Calculated properties

## trigonal CaGe$_2$S$_2$ in P-3m1
r²SCAN+rVV10 results
incompressibility: 58 GPa

## hexagonal Ag$_2$TiO$_3$ in P6$_3$
r²SCAN+U results
incompressibility: 122 GPa

## monoclinic Nd$_2$Mn$_2$O$_7$ in P2$_1$
r²SCAN+U results
incompressibility: 169 GPa

## Cu3Cd6In3Sn2S14 in P1
r²SCAN+rVV10 results
incompressibility: 55 GPa